DFT results

formula, symmetry, method, work function [eV]
Mg5In6(20-1), #12, DFT (r2SCAN), 3.86